At the r2SCAN+rVV10 level, GaMe3 adsorbed on bare C54-TiSi2(001) (molecular adsorbate, areal density 0.64 nm⁻²) (remark: the thin slab distorts; the surface is metastable, as it has a lower form; at best metastable, as a reacted form is lower in r2SCAN+rVV10) shows a net charge of the adsorbed species by Bader partitioning of -0.40 e and a change in surface work function due to the adsorbate of -0.04 eV.
According to PBE0-D3(BJ)//ωB97X-D3(BJ), the gas-phase dissociation GeCl3(acac) → GeCl3 + acac (acac: acetylacetonato) (remark: not checked against measurements) has a D_0 of 2.86 eV.
According to HSE06 (partly with r2SCAN force constants) + T-matrix and Boltzmann transport, an interstitial Fe atom in ZB gallium monoarsenide (charge state 0, 2 unpaired spins, defect concentration 1e20 cm⁻³) (remark: the same calculation in r2SCAN missed its lab check; leaves out scattering by the defect's spin or reorientation) has a κL (300 K, massless defect, IFC perturbation only) of 34.3 W/m-K.
At the r2SCAN on r2SCAN+rVV10 geometries level, intact adsorbed PhSH on silanol-terminated SiO2 (α-cristobalite, (101) face) with 4.9 single ≡Si–OH sites per nm² (θ = 0.61 nm⁻²) shows a change in vacuum level on adsorption (after minus before) of -0.15 eV.
According to optB88-vdW//r2SCAN+rVV10, tetrakis(dimethylamido)hafnium adsorbed on a full inhibitor layer of aniline (bound by aniline + OH* → C6H6N* + H2O; 3.9 per nm²) on amorphous Ta2O5 with 4.7 OH per nm² (1.27 nm² cell) (remark: not checked against measurements; one patch of a glass that a learned potential made; the slab has a lower form) has an adsorption energy of the intact molecule, negative when bound of -1.00 eV.
According to ωB97M-V//ωB97X-D3(BJ), the reaction POCl2⁺(g) → PCl2(g) + O⁺(g) (remark: not checked against measurements) has a reaction energy for dissociation at 0 K of 9.74 eV.
At the rev-vdW-DF2//r2SCAN+rVV10 level, the reaction Hf(NO3)4 → HfN4O12* (with its ring open) at a full inhibitor layer of acetylacetone (enol) (bound by Hacac → C5H7O2* + ½ H2; 2.7 per nm²) on Cu(111) (clean surface) (surface cell area 1.48 nm²) (remark: not checked against measurements; the inhibitors move aside, over an unknown barrier) shows an ETS − E(separated reactants) of -1.06 eV, a transition-state energy relative to the adsorbed state of 0.11 eV and a reaction energy from the separated reactants to the adsorbed products of -2.45 eV.
According to HSE06 on r2SCAN geometries, an O atom (bonded to 2 Ga and 1 Zn at 1.84 to 1.93 Å) in low-density non-crystalline InGaZnO4 (mass density 5.24 g/cm³) (defect-free, melt-quenched sample 1) (remark: such values missed their lab check; a learned potential made the glass) has a ¹⁷O NMR quadrupolar coupling parameter C_Q of 4.84 MHz.
According to PBE0-D3(BJ) on r2SCAN+rVV10 geometries, one Ne atom in AlN in the amorphous state (bottleneck in one glass cell, ring composition 4 Al + 4 N, center-to-nearest-atom distance 1.24 Å in the unperturbed host, shortest contact r(Ne···Al) = 1.94 Å) (remark: not checked against measurements; a learned potential made the glass; bonds of the glass change) has a permeation activation energy EP (maximum along the most favorable pathway through the glass, measured from the free gas) of 4.12 eV and a diffusion barrier (highest point on the lowest-barrier path through the glass, relative to the lowest-energy site) of 3.62 eV.
According to PBEsol on rescaled r2SCAN geometries (VASP), Sn on Si's site at the quadruple Shockley stacking fault (4,4) on (0001) in SiC (P63mc) (4H polytype, Zhdanov numbers counted towards the Si face, charge 0, relative to its hexagonal site in the bulk) (remark: not checked against measurements) has a relative energy of the site in a hexagonally stacked layer 0.9 Å from the fault centre towards the anion-terminated face of -0.003 eV and a site energy at 1.6 Å from the fault center toward the cation face (cubic stacking) of 0.046 eV.
At the HSE06 on r2SCAN geometries level, an O atom (bonded to 3 In and 1 Zn; 3.57 Å from the defect) at interstitial H (charge -1; as H on metal; nearest metals In at 1.8 Å, Ga at 2.2 Å, Zn at 2.3 Å, In at 3.1 Å and In at 3.3 Å) in amorphous oxide with a metal composition of In:Ga:Zn = 3:1:2 (remark: such values missed their lab check; a learned potential made the glass; usually not the lowest form at this charge) shows a ¹⁷O NMR quadrupolar coupling parameter C_Q of 4.04 MHz.
At the r2SCAN with HSE06 band edges level, Sb replacing Zr in zircon (ZrSiO4) (remark: a further charge may be stable; this method missed its lab check) shows a highest stable charge state of 1 e and a lowest charge state that is stable of -1 e.
According to r2SCAN+rVV10//rev-vdW-DF2, O abstraction from HCOOH* to give CHOH* and O* on Ru(0001) bearing 1.3 PhEt per nm² (1.59 nm² cell, PhEt: ethylbenzene) (remark: the same calculation in rev-vdW-DF2 missed its lab check on clean surfaces' barriers; the clean surface's cell may differ in width) has a ΔΔE_TS (covered − clean, each vs. gas phase) of 0.00 eV.
At the PBEsol + Boltzmann transport with a constant mean free path level, C15 MgCu2 (at the r2SCAN equilibrium geometry) (remark: the same calculation in r2SCAN missed its lab check) shows an ordinary Hall coefficient R0 in the weak-field limit at 295 K (negative for electron-like carriers) of -2.02 ×10⁻¹⁰ m³/C.
According to transition-state theory on rev-vdW-DF2//r2SCAN+rVV10, HfCl4 adsorbed on a full inhibitor layer of pivalic acid (bound by tBuCOOH + NH2* → C5H9O2* + NH3; 3.4 per nm²), less one molecule per cell, on amorphous Si3N4 film surface with NH2 and NH site densities of 4.3 and 4.3 nm⁻², respectively (surface cell area 1.16 nm²) (remark: not checked against measurements; one patch of a glass that a learned potential made; the slab has a lower form; with estimated vibrations) has an activation energy for molecular desorption from the Arrhenius equation at 250 °C of 1.04 eV, a lg(k_des/s⁻¹), molecular desorption, T = 150 °C of 6.5, a lg(k_des/s⁻¹), molecular desorption, T = 250 °C of 8.8 and a lg(k_des/s⁻¹), molecular desorption, T = 350 °C of 10.4.
At the ωB97M-V/SMD//B3LYP-D4 level, the aqueous cleavage of the Si-N bond of Si(NHSiH3)F2-NHSiH3 (a cluster model of silicon nitride) by H3PO4 (3 further explicit waters, etchant at 1 mol/L, associative path) (remark: this method missed its lab check; the change with temperature is unreliable; ωB97M-V's Si-N barriers are far below those from measured etch rates) shows a ΔG‡(80 °C, largest rise from reactants or any earlier minimum) of 47.6 kJ/mol, a base-10 logarithm of the per-bond Eyring rate in s⁻¹ at 80 °C and an etchant concentration of 1 mol L⁻¹ of 5.8, a ΔG‡(160 °C, largest rise from reactants or any earlier minimum) of 65.2 kJ/mol and a base-10 logarithm of the per-bond Eyring rate in s⁻¹ at 160 °C and an etchant concentration of 1 mol L⁻¹ of 5.1.
According to rev-vdW-DF2, CO2* dissociation to CO* + O* on O/Ir(111) with an initial coverage of 9.7 O atoms/nm² (supercell area of 1.03 nm²) (remark: not checked against measurements; the layer rearranges into a higher form than its reference, and a lower one may exist; the search may have missed a lower arrangement of the layer) has a reaction energy at infinite separation of the adsorbed species of 1.04 eV.
According to ωB97M-V//ωB97X-D3(BJ), the gas-phase dissociation HfF2(NMe2)2⁺ → HfF(NMe2)2 + F⁺ (remark: not checked against measurements) has a reaction energy for dissociation at 0 K of 16.68 eV.
At the r2SCAN+rVV10 level, the ligand transfer F* + Si(CH3)4 → CH3* + SiF(CH3)3, which hands CH3 to a top Al atom (originally bonded to 5 F) on AlF3 (amorphous) (1.39 nm² supercell) (remark: not checked against measurements; one site of one small amorphous model) shows an adsorption energy before reaction (negative if bound) of -0.70 eV, an overall reaction energy, separated reactants to separated products of 0.25 eV, a reaction energy before product desorption, relative to the separated reactants of -0.09 eV and a desorption energy of the product molecule of 0.34 eV.
At the rev-vdW-DF2 level, bond scission in SiHI3* yielding SiHI2* + I* on hexagonal MoSi2(10-11) terminated by Si atoms (remark: not checked against measurements; the surface itself rearranges; an adsorbate has partly split) shows a reaction energy at infinite separation of the adsorbed species of -1.58 eV.
At the DFT (r2SCAN) level, Ge replacing In in bixbyite diindium trioxide (Ia-3, cubic) (charge state +1, at the In site with 6 O neighbors at 2.18 Å) (remark: such values missed their lab check, which had only other elements) shows a ΔEB(In 3d) relative to the perfect crystal (initial state, mean of 6 atoms 3.3 Å from the defect centre) of 0.44 eV and a ΔEB(In 3d) relative to the perfect crystal (initial state, mean of 3 atoms 3.8 Å from the defect centre) of 0.36 eV.
According to RPBE ΔSCF on r2SCAN+rVV10 geometries, a surface Al atom (bonded to 6 Ru and 2 Al, and to O of the adsorbate; 0.1 Å above the adsorbate-free surface's top heavy atom) beside intact adsorbed acetic acid on clean (110)-oriented RuAl surface (θ = 1.00 nm⁻²) (remark: its lab check passed, but had no case like this) has a binding energy offset of the aluminum 2p3/2 photoemission peak from the substrate's own peak of 0.66 eV.
At the HSE06 on r2SCAN geometries level, an O atom (bonded to 2 Ga and 1 Zn; 2.64 Å from the defect) at interstitial H (charge +1; as a hydroxyl; nearest metals In at 2.4 Å, Ga at 2.5 Å, Ga at 2.6 Å, Ga at 2.8 Å and Ga at 3.0 Å) in amorphous oxide with a metal composition of In:Ga:Zn = 1:4:1 (remark: such values missed their lab check; a learned potential made the glass) shows a ¹⁷O NMR quadrupolar coupling parameter C_Q of 5.33 MHz.
At the a collision-limit estimate on ωB97M(2)//PBE0-D3(BJ) level, the gas-phase reaction MoCl(NH2)4 → MoCl(NH2)3 + NH2 (remark: not checked against measurements; a ground state's spin is unsure) shows a log10 of an upper bound on the high-pressure rate constant in s⁻¹ at 200 °C of -11.0, a log10 of an upper bound on the high-pressure rate constant in s⁻¹ at 300 °C of -5.8 and a log10 of an upper bound on the high-pressure rate constant in s⁻¹ at 400 °C of -2.2.